DFT results

When monoclinic Bi2InCrO6 (space group P21/c) is calculated with r²SCAN+U, the absolute difference between majority- and minority-spin VBM energies is 0.59 eV and the onset of opposite-spin states above the bottom of the conduction band is 0.42 eV.

We ran DFT-r2SCAN on monoclinic TlPu(SO4)2 (space group C2/m) and found that its me* along b is 6.0 m0 and its me* at 4° from a is 25 m0.

When hexagonal CaNiO3 (space group P63mc) is calculated with r²SCAN+U, the valence-band hole effective mass within the ab plane is 1.3 m0 and the hole effective mass along [001] is 3.1 m0.

When cubic TiWMn2 (space group Fm-3m) is calculated with DFT-r2SCAN, the 11 component of the elastic stiffness tensor in Voigt notation is 515 GPa, the 12 component of the elastic stiffness tensor in Voigt notation is 131 GPa and the 44 component of the elastic stiffness tensor in Voigt notation is 105 GPa.